Relaxed structures from a DFT study of an adlayer of Me-amd on Al-terminated Ni2Al3(10-11)

They can include metastable forms and reference structures, such as a clean host or a free molecule. Learned potentials proposed many of the starting structures, and made any amorphous part.

A slab (Al96C4H9N2Ni48), relaxed in rev-vdW-DF2 with the first 80 atoms held:
159
Lattice="14.4624 0 0 -5.5086 13.3723 0 0 0 27.5" pbc="T T F"
Al 3.022 0.398 6
Al 11.372 2.069 6
Al 5.26 3.741 6
Al -0.852 5.412 6
Al 7.498 7.084 6
Al 1.386 8.755 6
Al 9.737 10.427 6
Al 3.625 12.099 6
Al 5.679 1.039 6.108
Al 8.526 1.554 6.054
Al -0.432 2.711 6.108
Al 2.414 3.226 6.054
Al 7.918 4.382 6.108
Al 10.764 4.897 6.054
Al 1.806 6.054 6.108
Al 4.652 6.569 6.054
Al 10.156 7.725 6.108
Al -1.46 8.24 6.054
Al 4.044 9.397 6.108
Al 6.891 9.912 6.054
Al -2.068 11.068 6.108
Al 0.779 11.583 6.054
Al 6.283 12.74 6.108
Al -5.333 13.255 6.054
Ni 1.365 1.507 7.418
Ni 9.716 3.178 7.418
Ni 3.604 4.85 7.418
Ni -2.508 6.521 7.418
Ni 5.842 8.193 7.418
Ni -0.27 9.864 7.418
Ni 8.081 11.536 7.418
Ni 1.969 13.207 7.418
Ni 10.133 0.478 7.528
Ni 4.022 2.149 7.528
Ni 12.372 3.821 7.528
Ni 6.26 5.492 7.528
Ni 0.148 7.164 7.528
Ni 8.498 8.835 7.528
Ni 2.386 10.507 7.528
Ni -3.725 12.178 7.528
Al 5.819 0.945 8.839
Al -0.292 2.617 8.839
Al 8.058 4.288 8.839
Al 1.946 5.96 8.839
Al 10.296 7.631 8.839
Al 4.184 9.303 8.839
Al -1.928 10.974 8.839
Al 6.423 12.646 8.839
Al 2.973 0.43 8.892
Al 8.477 1.587 8.946
Al 11.324 2.102 8.892
Al 2.365 3.258 8.946
Al 5.212 3.773 8.892
Al 10.716 4.929 8.946
Al -0.9 5.445 8.892
Al 4.604 6.601 8.946
Al 7.45 7.116 8.892
Al -1.508 8.273 8.946
Al 1.338 8.788 8.892
Al 6.843 9.944 8.946
Al 9.689 10.459 8.892
Al 0.73 11.616 8.946
Al 3.577 12.131 8.892
Al -5.381 13.287 8.946
Ni 10.275 0.383 10.257
Ni 4.163 2.054 10.257
Ni 12.514 3.726 10.257
Ni 6.402 5.397 10.257
Ni 0.29 7.069 10.257
Ni 8.64 8.74 10.257
Ni 2.529 10.412 10.257
Ni -3.583 12.083 10.257
Ni 12.932 1.025 10.366
Ni 6.82 2.696 10.366
Ni 0.708 4.368 10.366
Ni 9.058 6.04 10.366
Ni 2.946 7.711 10.366
Ni -3.166 9.383 10.366
Ni 5.185 11.054 10.366
Ni -0.927 12.726 10.366
Al 2.487 3.175 11.638
Al 10.827 4.832 11.644
Al 6.974 9.873 11.634
Al 0.855 11.54 11.645
Al -5.248 13.194 11.648
Al 5.806 0.964 11.717
Al 8.623 1.496 11.698
Al -0.307 2.628 11.706
Al 1.905 5.983 11.727
Al 4.731 6.507 11.662
Al 7.401 7.166 11.731
Al 10.267 7.635 11.723
Al -1.378 8.179 11.651
Al 4.164 9.32 11.702
Al -1.958 10.999 11.728
Al 3.519 12.156 11.745
Al 6.372 12.677 11.747
Al 2.939 0.46 11.783
Al 11.291 2.136 11.758
Al 5.161 3.79 11.762
Al 8.011 4.327 11.764
Al -0.943 5.46 11.783
Al 1.302 8.818 11.777
Al 9.659 10.476 11.779
Ni 13.107 0.898 13.179
Ni 6.996 2.619 13.214
Ni 0.89 4.242 13.222
Ni 3.109 7.61 13.2
Ni -2.994 9.26 13.192
Ni 5.378 10.932 13.2
Ni -0.747 12.61 13.218
Ni 1.275 1.569 13.29
Ni 9.622 3.184 13.27
Ni 3.517 4.916 13.255
Ni 9.241 5.882 13.263
Ni -2.597 6.566 13.291
Ni 5.737 8.258 13.262
Ni -0.344 9.926 13.28
Ni 8.017 11.573 13.272
Ni 1.894 13.306 13.308
Al 5.556 1.149 14.445
Al 11.293 1.915 14.438
Al -0.588 2.777 14.438
Al 2.753 3.022 14.401
Al 5.335 3.84 14.446
Al 11.104 4.618 14.384
Al 7.44 6.984 14.383
Al -1.228 8.083 14.443
Al 3.925 9.511 14.445
Al 7.199 9.682 14.407
Al 1.127 11.392 14.395
Al 3.731 12.229 14.403
Al -5.103 13.098 14.447
Al 3.011 0.352 14.496
Al -0.808 5.435 14.5
Al 1.771 6.082 14.498
Al 4.837 6.447 14.489
Al 10.043 7.781 14.462
Al 1.379 8.719 14.496
Al 9.782 10.433 14.497
Al -2.106 11.09 14.5
Al 6.325 12.713 14.558
Al 8.58 1.509 14.702
Al 8.025 4.323 14.695
N 8.332 1.759 16.617
N 8.322 4.097 16.615
H 8.216 6.188 16.765
H 2.376 13.091 16.766
C 8.398 2.928 17.27
C 8.217 0.536 17.421
C 8.397 5.323 17.418
H 9.183 0.229 17.86
H 9.395 5.468 17.868
H 7.471 0.637 18.223
H 7.637 5.348 18.214
C 8.549 2.933 18.772
H 9.012 2.011 19.133
H 9.164 3.775 19.105
H 7.565 3.032 19.26

A slab (Al96C4H9N2Ni48), relaxed in rev-vdW-DF2 with the first 80 atoms held:
159
Lattice="14.4624 0 0 -5.5086 13.3723 0 0 0 27.5" pbc="T T F"
Al 3.022 0.398 6
Al 11.372 2.069 6
Al 5.26 3.741 6
Al -0.852 5.412 6
Al 7.498 7.084 6
Al 1.386 8.755 6
Al 9.737 10.427 6
Al 3.625 12.099 6
Al 5.679 1.039 6.108
Al 8.526 1.554 6.054
Al -0.432 2.711 6.108
Al 2.414 3.226 6.054
Al 7.918 4.382 6.108
Al 10.764 4.897 6.054
Al 1.806 6.054 6.108
Al 4.652 6.569 6.054
Al 10.156 7.725 6.108
Al -1.46 8.24 6.054
Al 4.044 9.397 6.108
Al 6.891 9.912 6.054
Al -2.068 11.068 6.108
Al 0.779 11.583 6.054
Al 6.283 12.74 6.108
Al -5.333 13.255 6.054
Ni 1.365 1.507 7.418
Ni 9.716 3.178 7.418
Ni 3.604 4.85 7.418
Ni -2.508 6.521 7.418
Ni 5.842 8.193 7.418
Ni -0.27 9.864 7.418
Ni 8.081 11.536 7.418
Ni 1.969 13.207 7.418
Ni 10.133 0.478 7.528
Ni 4.022 2.149 7.528
Ni 12.372 3.821 7.528
Ni 6.26 5.492 7.528
Ni 0.148 7.164 7.528
Ni 8.498 8.835 7.528
Ni 2.386 10.507 7.528
Ni -3.725 12.178 7.528
Al 5.819 0.945 8.839
Al -0.292 2.617 8.839
Al 8.058 4.288 8.839
Al 1.946 5.96 8.839
Al 10.296 7.631 8.839
Al 4.184 9.303 8.839
Al -1.928 10.974 8.839
Al 6.423 12.646 8.839
Al 2.973 0.43 8.892
Al 8.477 1.587 8.946
Al 11.324 2.102 8.892
Al 2.365 3.258 8.946
Al 5.212 3.773 8.892
Al 10.716 4.929 8.946
Al -0.9 5.445 8.892
Al 4.604 6.601 8.946
Al 7.45 7.116 8.892
Al -1.508 8.273 8.946
Al 1.338 8.788 8.892
Al 6.843 9.944 8.946
Al 9.689 10.459 8.892
Al 0.73 11.616 8.946
Al 3.577 12.131 8.892
Al -5.381 13.287 8.946
Ni 10.275 0.383 10.257
Ni 4.163 2.054 10.257
Ni 12.514 3.726 10.257
Ni 6.402 5.397 10.257
Ni 0.29 7.069 10.257
Ni 8.64 8.74 10.257
Ni 2.529 10.412 10.257
Ni -3.583 12.083 10.257
Ni 12.932 1.025 10.366
Ni 6.82 2.696 10.366
Ni 0.708 4.368 10.366
Ni 9.058 6.04 10.366
Ni 2.946 7.711 10.366
Ni -3.166 9.383 10.366
Ni 5.185 11.054 10.366
Ni -0.927 12.726 10.366
Al 8.611 1.493 11.649
Al 10.837 4.846 11.639
Al 4.715 6.504 11.643
Al 0.863 11.543 11.634
Al -5.257 13.211 11.646
Al 2.915 0.456 11.741
Al 5.769 0.977 11.747
Al -0.307 2.636 11.717
Al 2.512 3.168 11.699
Al 8.043 4.299 11.705
Al 10.255 7.655 11.726
Al -1.38 8.179 11.662
Al 1.291 8.836 11.736
Al 4.156 9.306 11.722
Al 6.973 9.851 11.651
Al -1.948 10.991 11.703
Al 6.393 12.671 11.728
Al 11.289 2.132 11.783
Al 5.18 3.808 11.76
Al -0.952 5.463 11.759
Al 1.899 5.997 11.763
Al 7.407 7.132 11.783
Al 9.653 10.489 11.778
Al 3.547 12.147 11.778
Ni 13.112 0.909 13.218
Ni 6.993 2.57 13.183
Ni 0.884 4.29 13.213
Ni 9.238 5.914 13.22
Ni -3.001 9.281 13.203
Ni 5.357 10.933 13.19
Ni -0.734 12.603 13.198
Ni 1.292 1.606 13.308
Ni 9.623 3.241 13.291
Ni 3.51 4.855 13.271
Ni -2.597 6.588 13.252
Ni 3.13 7.554 13.262
Ni 5.754 8.238 13.29
Ni -0.374 9.929 13.263
Ni 8.007 11.598 13.281
Ni 1.907 13.244 13.27
Al 3.131 0.531 14.394
Al 8.758 1.396 14.447
Al -0.552 2.816 14.447
Al 5.173 3.58 14.442
Al 7.756 4.452 14.437
Al 11.094 4.698 14.403
Al -0.785 5.503 14.441
Al 4.997 6.286 14.381
Al 1.332 8.66 14.394
Al 7.122 9.757 14.443
Al -2.186 11.184 14.445
Al 1.087 11.355 14.407
Al -4.983 13.065 14.397
Al 11.363 2.027 14.497
Al 7.543 7.11 14.5
Al 10.121 7.753 14.499
Al -1.268 8.112 14.487
Al 3.933 9.455 14.459
Al 9.731 10.391 14.496
Al 3.671 12.105 14.496
Al 6.244 12.763 14.5
Al 5.725 1.007 14.559
Al 2.463 3.181 14.714
Al 1.908 5.996 14.683
N 2.136 3.422 16.624
N 2.148 5.759 16.604
H 2.644 7.792 16.733
H 2.198 1.331 16.787
C 2.073 4.596 17.268
C 2.033 2.203 17.434
C 2.29 6.987 17.395
H 1.332 7.322 17.83
H 1.032 2.085 17.885
H 2.791 2.169 18.233
H 3.034 6.877 18.198
C 1.904 4.598 18.768
H 1.207 3.811 19.079
H 1.522 5.553 19.136
H 2.865 4.397 19.269

A slab (Al96C4H9N2Ni48), relaxed in rev-vdW-DF2 with the first 80 atoms held:
159
Lattice="14.4624 0 0 -5.5086 13.3723 0 0 0 27.5" pbc="T T F"
Al 3.022 0.398 6
Al 11.372 2.069 6
Al 5.26 3.741 6
Al -0.852 5.412 6
Al 7.498 7.084 6
Al 1.386 8.755 6
Al 9.737 10.427 6
Al 3.625 12.099 6
Al 5.679 1.039 6.108
Al 8.526 1.554 6.054
Al -0.432 2.711 6.108
Al 2.414 3.226 6.054
Al 7.918 4.382 6.108
Al 10.764 4.897 6.054
Al 1.806 6.054 6.108
Al 4.652 6.569 6.054
Al 10.156 7.725 6.108
Al -1.46 8.24 6.054
Al 4.044 9.397 6.108
Al 6.891 9.912 6.054
Al -2.068 11.068 6.108
Al 0.779 11.583 6.054
Al 6.283 12.74 6.108
Al -5.333 13.255 6.054
Ni 1.365 1.507 7.418
Ni 9.716 3.178 7.418
Ni 3.604 4.85 7.418
Ni -2.508 6.521 7.418
Ni 5.842 8.193 7.418
Ni -0.27 9.864 7.418
Ni 8.081 11.536 7.418
Ni 1.969 13.207 7.418
Ni 10.133 0.478 7.528
Ni 4.022 2.149 7.528
Ni 12.372 3.821 7.528
Ni 6.26 5.492 7.528
Ni 0.148 7.164 7.528
Ni 8.498 8.835 7.528
Ni 2.386 10.507 7.528
Ni -3.725 12.178 7.528
Al 5.819 0.945 8.839
Al -0.292 2.617 8.839
Al 8.058 4.288 8.839
Al 1.946 5.96 8.839
Al 10.296 7.631 8.839
Al 4.184 9.303 8.839
Al -1.928 10.974 8.839
Al 6.423 12.646 8.839
Al 2.973 0.43 8.892
Al 8.477 1.587 8.946
Al 11.324 2.102 8.892
Al 2.365 3.258 8.946
Al 5.212 3.773 8.892
Al 10.716 4.929 8.946
Al -0.9 5.445 8.892
Al 4.604 6.601 8.946
Al 7.45 7.116 8.892
Al -1.508 8.273 8.946
Al 1.338 8.788 8.892
Al 6.843 9.944 8.946
Al 9.689 10.459 8.892
Al 0.73 11.616 8.946
Al 3.577 12.131 8.892
Al -5.381 13.287 8.946
Ni 10.275 0.383 10.257
Ni 4.163 2.054 10.257
Ni 12.514 3.726 10.257
Ni 6.402 5.397 10.257
Ni 0.29 7.069 10.257
Ni 8.64 8.74 10.257
Ni 2.529 10.412 10.257
Ni -3.583 12.083 10.257
Ni 12.932 1.025 10.366
Ni 6.82 2.696 10.366
Ni 0.708 4.368 10.366
Ni 9.058 6.04 10.366
Ni 2.946 7.711 10.366
Ni -3.166 9.383 10.366
Ni 5.185 11.054 10.366
Ni -0.927 12.726 10.366
Al 8.611 1.493 11.649
Al 10.837 4.847 11.639
Al 4.715 6.504 11.643
Al 0.863 11.543 11.634
Al -5.257 13.211 11.646
Al 2.915 0.456 11.741
Al 5.769 0.976 11.747
Al -0.306 2.636 11.717
Al 2.512 3.168 11.699
Al 8.043 4.299 11.705
Al 10.256 7.655 11.726
Al -1.38 8.179 11.662
Al 1.291 8.836 11.736
Al 4.157 9.306 11.721
Al 6.973 9.851 11.651
Al -1.948 10.991 11.703
Al 6.393 12.671 11.728
Al 11.29 2.132 11.783
Al 5.18 3.807 11.76
Al -0.952 5.462 11.76
Al 1.899 5.998 11.763
Al 7.407 7.132 11.783
Al 9.653 10.489 11.778
Al 3.547 12.147 11.778
Ni 13.112 0.909 13.218
Ni 6.993 2.57 13.182
Ni 0.885 4.29 13.214
Ni 9.238 5.914 13.221
Ni -3.001 9.281 13.202
Ni 5.357 10.934 13.19
Ni -0.733 12.603 13.198
Ni 1.292 1.606 13.308
Ni 9.623 3.241 13.291
Ni 3.511 4.855 13.27
Ni -2.596 6.588 13.253
Ni 3.13 7.554 13.262
Ni 5.754 8.238 13.29
Ni -0.373 9.928 13.263
Ni 8.007 11.598 13.281
Ni 1.907 13.244 13.27
Al 3.131 0.53 14.394
Al 8.757 1.397 14.448
Al -0.553 2.817 14.446
Al 5.174 3.58 14.441
Al 7.756 4.452 14.437
Al 11.096 4.697 14.403
Al -0.783 5.505 14.442
Al 4.998 6.285 14.38
Al 1.331 8.657 14.395
Al 7.122 9.757 14.443
Al -2.186 11.183 14.445
Al 1.089 11.353 14.406
Al -4.983 13.065 14.397
Al 11.363 2.026 14.497
Al 7.544 7.11 14.5
Al 10.122 7.753 14.499
Al -1.27 8.114 14.488
Al 3.932 9.456 14.457
Al 9.731 10.391 14.496
Al 3.672 12.107 14.496
Al 6.246 12.762 14.501
Al 5.725 1.007 14.558
Al 2.464 3.181 14.713
Al 1.911 5.995 14.685
N 2.144 3.421 16.624
N 2.167 5.758 16.605
H 2.668 7.79 16.725
H 2.177 1.329 16.782
C 2.096 4.595 17.27
C 2.039 2.202 17.434
C 2.328 6.986 17.393
H 1.38 7.322 17.849
H 1.047 2.099 17.906
H 2.813 2.155 18.217
H 3.089 6.874 18.18
C 1.953 4.595 18.772
H 1.242 3.824 19.092
H 1.601 5.557 19.151
H 2.917 4.367 19.255

A slab (Al96C4H9N2Ni48), relaxed in rev-vdW-DF2 with the first 80 atoms held:
159
Lattice="14.4624 0 0 -5.5086 13.3723 0 0 0 27.5" pbc="T T F"
Al 3.022 0.398 6
Al 11.372 2.069 6
Al 5.26 3.741 6
Al -0.852 5.412 6
Al 7.498 7.084 6
Al 1.386 8.755 6
Al 9.737 10.427 6
Al 3.625 12.099 6
Al 5.679 1.039 6.108
Al 8.526 1.554 6.054
Al -0.432 2.711 6.108
Al 2.414 3.226 6.054
Al 7.918 4.382 6.108
Al 10.764 4.897 6.054
Al 1.806 6.054 6.108
Al 4.652 6.569 6.054
Al 10.156 7.725 6.108
Al -1.46 8.24 6.054
Al 4.044 9.397 6.108
Al 6.891 9.912 6.054
Al -2.068 11.068 6.108
Al 0.779 11.583 6.054
Al 6.283 12.74 6.108
Al -5.333 13.255 6.054
Ni 1.365 1.507 7.418
Ni 9.716 3.178 7.418
Ni 3.604 4.85 7.418
Ni -2.508 6.521 7.418
Ni 5.842 8.193 7.418
Ni -0.27 9.864 7.418
Ni 8.081 11.536 7.418
Ni 1.969 13.207 7.418
Ni 10.133 0.478 7.528
Ni 4.022 2.149 7.528
Ni 12.372 3.821 7.528
Ni 6.26 5.492 7.528
Ni 0.148 7.164 7.528
Ni 8.498 8.835 7.528
Ni 2.386 10.507 7.528
Ni -3.725 12.178 7.528
Al 5.819 0.945 8.839
Al -0.292 2.617 8.839
Al 8.058 4.288 8.839
Al 1.946 5.96 8.839
Al 10.296 7.631 8.839
Al 4.184 9.303 8.839
Al -1.928 10.974 8.839
Al 6.423 12.646 8.839
Al 2.973 0.43 8.892
Al 8.477 1.587 8.946
Al 11.324 2.102 8.892
Al 2.365 3.258 8.946
Al 5.212 3.773 8.892
Al 10.716 4.929 8.946
Al -0.9 5.445 8.892
Al 4.604 6.601 8.946
Al 7.45 7.116 8.892
Al -1.508 8.273 8.946
Al 1.338 8.788 8.892
Al 6.843 9.944 8.946
Al 9.689 10.459 8.892
Al 0.73 11.616 8.946
Al 3.577 12.131 8.892
Al -5.381 13.287 8.946
Ni 10.275 0.383 10.257
Ni 4.163 2.054 10.257
Ni 12.514 3.726 10.257
Ni 6.402 5.397 10.257
Ni 0.29 7.069 10.257
Ni 8.64 8.74 10.257
Ni 2.529 10.412 10.257
Ni -3.583 12.083 10.257
Ni 12.932 1.025 10.366
Ni 6.82 2.696 10.366
Ni 0.708 4.368 10.366
Ni 9.058 6.04 10.366
Ni 2.946 7.711 10.366
Ni -3.166 9.383 10.366
Ni 5.185 11.054 10.366
Ni -0.927 12.726 10.366
Al 2.495 3.179 11.632
Al 10.837 4.843 11.627
Al 6.975 9.869 11.634
Al 0.861 11.525 11.637
Al -5.248 13.199 11.645
Al 5.799 0.962 11.714
Al 8.608 1.506 11.656
Al -0.314 2.63 11.711
Al 8.02 4.317 11.746
Al 1.916 5.979 11.737
Al 4.732 6.505 11.652
Al 10.259 7.646 11.731
Al -1.379 8.179 11.651
Al 4.156 9.325 11.703
Al -1.956 10.988 11.716
Al 6.394 12.669 11.724
Al 2.943 0.453 11.791
Al 11.294 2.125 11.774
Al 5.172 3.789 11.804
Al -0.937 5.463 11.777
Al 7.413 7.157 11.759
Al 1.299 8.812 11.771
Al 9.655 10.482 11.778
Al 3.542 12.158 11.77
Ni 13.113 0.899 13.205
Ni 6.975 2.612 13.239
Ni 0.889 4.249 13.2
Ni 9.246 5.889 13.243
Ni 3.119 7.605 13.188
Ni 5.751 8.276 13.228
Ni -3.004 9.262 13.2
Ni 5.365 10.938 13.194
Ni -0.744 12.593 13.19
Ni 1.277 1.557 13.274
Ni 9.646 3.216 13.252
Ni 3.553 4.902 13.305
Ni -2.581 6.582 13.272
Ni -0.356 9.914 13.275
Ni 8.009 11.585 13.277
Ni 1.888 13.246 13.257
Al 8.736 1.394 14.443
Al 2.715 3.024 14.369
Al 11.126 4.658 14.353
Al 4.907 6.445 14.435
Al 7.473 7.026 14.445
Al 7.168 9.707 14.412
Al 1.07 11.382 14.417
Al -5.055 13.072 14.432
Al 3.059 0.386 14.519
Al 5.619 1.073 14.455
Al 11.359 1.998 14.489
Al -0.532 2.779 14.459
Al -0.78 5.454 14.49
Al 1.814 6.062 14.521
Al 10.071 7.751 14.494
Al -1.236 8.092 14.454
Al 1.383 8.703 14.479
Al 3.964 9.452 14.462
Al 9.754 10.403 14.497
Al -2.133 11.112 14.479
Al 3.661 12.109 14.481
Al 6.252 12.749 14.497
Al 5.312 3.782 14.637
Al 7.973 4.343 14.606
N 7.875 4.168 16.531
N 5.568 3.819 16.593
H 9.821 4.931 16.639
H 3.498 4.006 16.819
C 6.751 3.892 17.215
C 9.108 4.396 17.286
C 4.365 3.69 17.419
H 9.593 3.455 17.601
H 4.184 2.648 17.738
H 8.948 5.035 18.168
H 4.395 4.342 18.305
C 6.832 3.667 18.705
H 6.043 2.988 19.045
H 7.798 3.234 18.986
H 6.718 4.615 19.258

A slab (Al96C4H9N2Ni48), relaxed in rev-vdW-DF2 with the first 80 atoms held:
159
Lattice="14.4624 0 0 -5.5086 13.3723 0 0 0 27.5" pbc="T T F"
Al 3.022 0.398 6
Al 11.372 2.069 6
Al 5.26 3.741 6
Al -0.852 5.412 6
Al 7.498 7.084 6
Al 1.386 8.755 6
Al 9.737 10.427 6
Al 3.625 12.099 6
Al 5.679 1.039 6.108
Al 8.526 1.554 6.054
Al -0.432 2.711 6.108
Al 2.414 3.226 6.054
Al 7.918 4.382 6.108
Al 10.764 4.897 6.054
Al 1.806 6.054 6.108
Al 4.652 6.569 6.054
Al 10.156 7.725 6.108
Al -1.46 8.24 6.054
Al 4.044 9.397 6.108
Al 6.891 9.912 6.054
Al -2.068 11.068 6.108
Al 0.779 11.583 6.054
Al 6.283 12.74 6.108
Al -5.333 13.255 6.054
Ni 1.365 1.507 7.418
Ni 9.716 3.178 7.418
Ni 3.604 4.85 7.418
Ni -2.508 6.521 7.418
Ni 5.842 8.193 7.418
Ni -0.27 9.864 7.418
Ni 8.081 11.536 7.418
Ni 1.969 13.207 7.418
Ni 10.133 0.478 7.528
Ni 4.022 2.149 7.528
Ni 12.372 3.821 7.528
Ni 6.26 5.492 7.528
Ni 0.148 7.164 7.528
Ni 8.498 8.835 7.528
Ni 2.386 10.507 7.528
Ni -3.725 12.178 7.528
Al 5.819 0.945 8.839
Al -0.292 2.617 8.839
Al 8.058 4.288 8.839
Al 1.946 5.96 8.839
Al 10.296 7.631 8.839
Al 4.184 9.303 8.839
Al -1.928 10.974 8.839
Al 6.423 12.646 8.839
Al 2.973 0.43 8.892
Al 8.477 1.587 8.946
Al 11.324 2.102 8.892
Al 2.365 3.258 8.946
Al 5.212 3.773 8.892
Al 10.716 4.929 8.946
Al -0.9 5.445 8.892
Al 4.604 6.601 8.946
Al 7.45 7.116 8.892
Al -1.508 8.273 8.946
Al 1.338 8.788 8.892
Al 6.843 9.944 8.946
Al 9.689 10.459 8.892
Al 0.73 11.616 8.946
Al 3.577 12.131 8.892
Al -5.381 13.287 8.946
Ni 10.275 0.383 10.257
Ni 4.163 2.054 10.257
Ni 12.514 3.726 10.257
Ni 6.402 5.397 10.257
Ni 0.29 7.069 10.257
Ni 8.64 8.74 10.257
Ni 2.529 10.412 10.257
Ni -3.583 12.083 10.257
Ni 12.932 1.025 10.366
Ni 6.82 2.696 10.366
Ni 0.708 4.368 10.366
Ni 9.058 6.04 10.366
Ni 2.946 7.711 10.366
Ni -3.166 9.383 10.366
Ni 5.185 11.054 10.366
Ni -0.927 12.726 10.366
Al 8.611 1.498 11.645
Al 10.845 4.851 11.632
Al 4.725 6.515 11.627
Al 0.863 11.54 11.634
Al -5.251 13.197 11.637
Al 5.791 0.968 11.724
Al -0.313 2.633 11.714
Al 2.496 3.178 11.656
Al 8.037 4.302 11.711
Al 1.907 5.988 11.746
Al 10.266 7.651 11.737
Al -1.38 8.176 11.652
Al 4.147 9.317 11.731
Al 6.971 9.85 11.651
Al -1.955 10.997 11.703
Al 6.395 12.659 11.716
Al 2.939 0.457 11.77
Al 11.294 2.124 11.791
Al 5.182 3.797 11.775
Al -0.94 5.461 11.804
Al 7.413 7.135 11.777
Al 1.301 8.829 11.759
Al 9.65 10.483 11.771
Al 3.543 12.154 11.778
Ni 13.115 0.892 13.189
Ni 7.001 2.571 13.204
Ni 0.863 4.284 13.239
Ni 9.239 5.92 13.2
Ni 3.134 7.561 13.243
Ni -2.993 9.277 13.188
Ni -0.361 9.947 13.228
Ni 5.347 10.934 13.2
Ni -0.747 12.61 13.194
Ni 1.285 1.546 13.257
Ni 9.627 3.229 13.274
Ni 3.534 4.888 13.252
Ni -2.559 6.573 13.306
Ni 5.769 8.253 13.272
Ni 7.995 11.585 13.275
Ni 1.897 13.257 13.277
Al 8.805 1.371 14.432
Al 2.625 3.065 14.443
Al 11.065 4.695 14.369
Al 5.013 6.33 14.354
Al -1.205 8.117 14.435
Al 1.361 8.698 14.445
Al 1.056 11.379 14.412
Al -5.042 13.053 14.417
Al 3.057 0.408 14.481
Al 5.648 1.049 14.496
Al 11.41 2.058 14.519
Al -0.492 2.744 14.454
Al 5.247 3.67 14.489
Al 7.819 4.45 14.459
Al 7.57 7.125 14.49
Al 10.164 7.734 14.521
Al 3.958 9.423 14.493
Al 7.114 9.763 14.454
Al 9.733 10.375 14.479
Al -2.148 11.124 14.462
Al 3.642 12.075 14.497
Al 6.217 12.784 14.479
Al -0.8 5.453 14.637
Al 1.861 6.015 14.606
N 1.763 5.84 16.529
N -0.542 5.486 16.593
H 3.701 6.623 16.643
H 11.85 5.673 16.824
C 0.641 5.558 17.213
C 2.997 6.069 17.284
C -1.744 5.351 17.42
H 3.494 5.129 17.582
H 12.537 4.306 17.728
H 2.833 6.692 18.176
H -1.712 5.993 18.312
C 0.726 5.321 18.702
H -0.063 4.639 19.038
H 1.692 4.882 18.974
H 0.617 6.263 19.264
